Crystal  Symmetry  Case  Functional  Remark  Result
Ba4AsSe2Br  P2/m, monoclinic  -  DFT-LDA  doubtful: it includes the strain energy of another functional's geometry  enthalpy of formation -1.86 eV atom⁻¹
Li3Ti3Ir3SnSi2  Imm2  -  HSE06 hybrid DFT  -  theoretical direct gap E_g,dir 1.925 eV
strontium calcium oxide (SrCaO2)  P4/mmm, tetragonal  pressurized to 2 GPa  rigid-ion Morse (force field)  -  lowest zone-center optical phonon frequency (negative if imaginary) 123.7 1/cm
Li2MgHgF6  R3  +3% uniaxial strain along [0001], other dimensions held  r2SCAN meta-GGA  -  mean nearest-neighbor separation 1.966 Å; shortest Hg–neighbor distance in the first coordination shell 2.242 Å; longest Hg bond length in the first coordination shell 2.404 Å
In2Ga3As2Sb3  R3m  -  SevenNet-0 (machine-learned potential)  -  average volume per atom 29.9 Å3/atom
francium cesium chloride (FrCs3Cl4)  Cmmm, orthorhombic  -  HSE06 hybrid DFT  -  θ_D from the mean sound velocity 123.2 K
hafnium tin oxide (HfSnO4)  I41/amd, tetragonal  -  WC  without LO-TO splitting  highest phonon wavenumber at q = 0 (without LO–TO splitting) 828 1/cm
Na2InAsIBr5  P1, triclinic  -  PET-MAD-S 1.6 (machine-learned potential)  -  bulk modulus B_0 17 GPa
ScAl2CNO  R-3m  -  MACE-MPA-0 (machine-learned potential)  without LO-TO splitting  highest phonon wavenumber at q = 0 (without LO–TO splitting) 680 1/cm
KHI2  I4/mcm  +3% biaxial strain in the (001) plane, other dimensions held  vdW-DF3-opt1  -  theoretical direct gap E_g,dir 3.739 eV
α-NaFeO2-type SrHfN2  -  -2% equibiaxial strain in (0001)  SCAN  -  total energy per atom referenced to zero strain 15.98 meV per atom; mean in-plane normal stress in the tension-positive convention -8.689 GPa
HfWSSe3  P3m1  -  DFT (PBEsol)  doubtful: it includes the strain energy of another functional's geometry  enthalpy of formation -0.89 eV atom⁻¹